Formula & Symmetry & Case & Theory & Remark & Result \\
\hline
a-InGaZnO$_{4}$ cooled at a rate of 270 × 10¹² K/s & - & O atom (bonded to 3 In and 1 Ga; 3.32 Å from the defect) at interstitial H (charge -1; as H on metal; nearest metals In at 1.8 Å, In at 1.9 Å, In at 2.6 Å, Zn at 3.2 Å and In at 3.6 Å) & LAK on r2SCAN geometries & such values missed their lab check; a learned potential made the glass; usually not the lowest form at this charge & quadrupole coupling C_Q of ¹⁷O -2.50 MHz \\
single tungsten atom substituted into the aluminum lattice 4.7 Å beneath the (111) face & - & - & rev-vdW-DF2 & - & height of W above the clean surface's top atoms -4.81 Å; displacement of W from the lattice site 0.11 Å; distance from W to the nearest Al 2.78 Å; Bader charge of W -2.33 e; largest displacement of a host atom 0.16 Å \\
diamond cubic Si & Fd-3m & interstitial As, net spin 0 μB at charge +3 and 1 μB at charge +2 & DD-r2SCAN & the same atoms are lower as another defect; it has rearranged away from the named sites; one charge is never the lowest (negative U) & mass-weighted displacement ΔQ between the charge states (+3/+2) 6.25 amu^½ Å; largest displacement of an atom between the charge states (+3/+2) 0.72 Å \\
surface reaction CH$_{2}$N_ads → HCN_ads + H_ads on single-crystal Ru(10$\bar{1}$5) & - & - & rev-vdW-DF2 & not checked against measurements & reaction energy (each species adsorbed separately) -0.49 eV \\
WO$_{2}$(C$_{2}$H$_{5}$)Cl on the (110) surface of tungsten & - & - & rev-vdW-DF2 & some starts fell apart, so it may be short-lived & longest W-O bond length within the adsorbate 1.92 Å \\
W at the Σ11 (113)[1-10] symmetric tilt grain boundary in fcc Rh & - & substituting for Rh, 1.19 solute atoms per nm² & LAK + Landauer transport & the same calculation in r2SCAN missed its lab check on pure metals' clean boundaries; the solute hardly binds there; the solute's site lies off the boundary plane; may not be converged & specific resistance added to the clean boundary's 0.056 fΩ m²; specific resistance 0.242 fΩ m²; mean electron reflection probability 36.5 %; Landauer conductance per area 1.510 ×10¹⁵ S/m² \\
Si(001)-(2×1) with first-layer atoms of Ge and all other surface sites capped by H & - & reaction SiHCl* → Si* + HCl(g) (elimination from an adsorbed fragment; the group's Cl leaves with one of its own H atoms) bridging neighbouring atoms of two dimers in one row (Ge and Ge), lateral cell area of 2.36 nm² & RPBE//r2SCAN+rVV10 & not checked against measurements & reaction energy (to the separated products) 1.55 eV; reaction energy (to the adsorbed products, before desorption) 1.56 eV; desorption energy of the gaseous product -0.01 eV \\
an isolated pair of neutral Na and Ni atoms & - & lowest electronic state found, spin-unrestricted & scalar-relativistic r2SCAN & - & expectation value of S² (0.15 Å apart) 0.76; expectation value of S² (0.2 Å apart) 0.76; expectation value of S² (0.25 Å apart) 0.76; expectation value of S² (0.3 Å apart) 0.75; expectation value of S² (0.35 Å apart) 0.76; expectation value of S² (0.4 Å apart) 0.76 \\
a free-standing (001) film of 6 cation layers cut from monoclinic (P21/c) Hf0.5Zr0.5O2 & - & Hf and Zr in alternate planes, with 1 HF taken up on each face per 27 Å² cell & r2SCAN+rVV10 & not checked against measurements; sensitive to the arrangement of H & mean bond length in cation layer 1 (counted from the face with the higher vacuum level) 2.108 Å; mean bond length in cation layer 2 (counted from the face with the higher vacuum level) 2.132 Å; mean bond length in cation layer 3 (counted from the face with the higher vacuum level) 2.134 Å; mean bond length in cation layer 4 (counted from the face with the higher vacuum level) 2.134 Å; mean bond length in cation layer 5 (counted from the face with the higher vacuum level) 2.132 Å; mean bond length in cation layer 6 (counted from the face with the higher vacuum level) 2.108 Å \\
HCl adsorbed on graphite(0001) & - & adsorbed as the whole molecule, 0.77 per square nanometre & r2SCAN+rVV10 & - & net Bader charge on the adsorbate -0.02 e; work function change on adsorption 0.33 eV \\
amorphous Si$_{3}$N$_{4}$ functionalized with fluorine at 4.3 atoms/nm² and NH at 4.3 groups/nm² & - & reaction F* + RuO4 → RuO4F* (bound by one of its O in the place of that F), slab cell with a surface area of 1.16 nm² & r2SCAN+rVV10 & one patch of a glass that a learned potential made; the slab has a lower form & Ru-F distance at the transition state (a bond that the reaction forms) 2.09 Å; O-Si distance at the transition state (a bond that the reaction forms) 1.67 Å; F-Si distance at the transition state (a bond that the reaction breaks) 2.29 Å; lower bound on the transition state's imaginary frequency 60 cm-1 \\
HfSiO$_{4}$ & I4$_{1}$/amd, tetragonal & Cl$_{i}$ & G0W0@r2SCAN + r2SCAN relaxation energies & a lower state may be missing; a charge may not be stable; the host's gap may be too narrow; the carriers probably lie mostly on the host's atoms; not converged with the cell's size; not checked against measurements & transition level above valence band (0/-1) 2.87 eV \\
gas-phase dissociation NEt → H2CN + CH3 & - & parent molecule: ethylnitrene & B2GP-PLYP-D3(BJ)//ωB97X-D3(BJ) & not checked against measurements & bond dissociation energy at 0 K 0.92 eV \\
bare RuAl(110) & - & B atom (bonded to 3 C, and to 2 Ru of the surface) of intact adsorbed BMe3, coverage 1.00 per nm² & r2SCAN on r2SCAN+rVV10 geometries & - & Bader charge of B (ground state) 1.60 e; Bader charge of B (with the core hole, counting its charge) -0.18 e; adsorbate's gain of Bader electrons with the core hole (which overstates the charge transfer) 0.87 \\
gaseous PMe & - & - & PBE0-D3(BJ) & - & dipole moment 1.44 D; HOMO energy -6.57 eV; calculated HOMO-LUMO gap 4.29 eV; zero-point energy 93.9 kJ/mol; standard entropy at 298 K 244 J/(mol K); harmonic wavenumber of the strongest infrared band 1436 cm-1 \\
gas-phase EI fragmentation pathway C$_{4}$F$_{10}$ + e⁻ → CF$_{3}$CFCF$_{2}$CF$_{3}$ + F⁺ + 2e⁻ & - & parent molecule: decafluorobutane & B2GP-PLYP-D3(BJ)//ωB97X-D3(BJ) & this method's mean absolute error is over its lab check's limit & thermochemical threshold energy at 0 K 22.16 eV \\
the gas-phase dissociative ionization e⁻ + Se(SiMe3)Cl → SeCl + SiMe3⁺ + 2 e⁻ & - & - & r2SCAN-D4//ωB97X-D3(BJ) & not checked against measurements & thermochemical threshold energy at 0 K 9.51 eV \\
gaseous RhCl2⁺ & - & quintet, cation of: rhodium dichloride & B2GP-PLYP-D3(BJ)//ωB97X-D3(BJ) & a ground state's spin is unsure & electronic energy of the triplet relative to the quintet 0.13 eV \\
zinc-blende AlAs & F-43m & Bi on As's site & DFT-HSE06 & not converged with the cell's size; spin-orbit coupling matters here, and is left out; a charge may not be stable & transition level above valence band (+1/0) 0.09 eV; transition level below conduction band (+1/0) 2.00 eV \\
bare, unpassivated (100) TiC & - & surface Ti atom (bonded to 5 C; 0.1 Å below the surface's top heavy atom; one of 13 alike) & RPBE ΔSCF on r2SCAN+rVV10 geometries & its lab check passed, but had no case like this & core-level Ti 2p3/2 binding-energy shift (relative to the substrate's own line) -0.18 eV \\
Mo(N(CH3)2)4 adsorbed on Mo(110) precovered with 14.3 Si per nm² & - & lateral cell area: 1.75 nm² & RPBE//rev-vdW-DF2 & the same calculation in rev-vdW-DF2 missed its lab check on clean surfaces; includes a transfer of charge that depends on the cell, and is probably overstated & adsorption energy (negative if bound) -0.17 eV \\
gas-phase addition reaction of MoOCl$_{4}$ with HCl giving Mo(OH)Cl$_{5}$ & - & - & transition-state theory with Eckart tunneling on ωB97M-V//ωB97X-D3(BJ) & not checked against measurements; may be far slower at low pressure & log10 of the reaction probability per collision (100 °C, high-pressure limit) -20.8; log10 of the reaction probability per collision (200 °C, high-pressure limit) -17.3; log10 of the reaction probability per collision (300 °C, high-pressure limit) -15.0; log10 of the reaction probability per collision (400 °C, high-pressure limit) -13.3 \\
the reaction TiF* → Ti* + F* on Al-terminated Al3Ti(110) & - & - & rev-vdW-DF2 & this method puts whole depositions too far uphill & reaction energy (each species adsorbed separately) 0.85 eV \\
H-doped InGaZnO$_{4}$ (R3m, 6.25% of O sites substituted, 3.1×10²¹ cm⁻³) & - & crystal with Ga and Zn in separate layers, periodic array of neutral dopants, site beside 1 Ga and 3 Zn, at the undoped r2SCAN lattice, no spin-orbit coupling & LAK on r2SCAN geometries & the same calculation in HSE06 missed its lab check & calculated change in the band gap on doping (between the host-like band edges) 0.651 eV \\